{"formula": "Ni6Ga8Al", "sg": "R-3", "case": "Ge(Ga) center (6-fold site), 1/16 substitution", "xc": "r2SCAN+rVV10", "substitution energy [eV]": 0.44}